crystal	symmetry	case	theory	volume [Å³/atom]
Ba2STe	R3m	-	r2SCAN	38.2
BeZn3Te4	I-42m	-2% biaxial strain in the (001) plane	r2SCAN	26.4
ordered Hf$_{0.5}$Ti$_{0.5}$Al$_2$	F$\bar{4}$3m	-	LDA	15.9
Rh$_3$InSr$_2$O$_8$	R3m	-	r2SCAN	14.2
BeS$_2$	Pa$\bar{3}$	-	r2SCAN	14.2
Ca3InO	Pm-3m	-	SevenNet-0 (machine-learned potential)	23.1
Co$_2$LaB$_2$	I4/mmm	biaxial ε$_∥$ = -3%, (001) plane	MACE-MPA-0 (machine-learned potential)	12.8
Rh$_2$W	Cmcm	-	SevenNet-0 (machine-learned potential)	14.6